HISS run on an O vacancy near the interface of Al2O3 on As-terminated In0.5Ga0.5As(001), 1.0 Å into the amorphous Al2O3 from interface 1, the upper As-terminated (001) face of In0.5Ga0.5As against Al2O3 (remark: one site in one model; shallow levels aren't counted; includes a wider rearrangement of the stack) finished: thermodynamically stable charge state for all Fermi levels in the In0.5Ga0.5As gap = 0.00 e